Calculated properties

At the r2SCAN level, IrCoNb2 [Pmn21, No. 31] shows a cell parameter a of 4.321 Å, a length of lattice vector b of 5.325 Å, a lattice constant c of 5.323 Å, a crystal density of 11.85 g/cc, a mean NN distance of 2.575 Å and a minimum first-shell distance around Ir of 2.570 Å.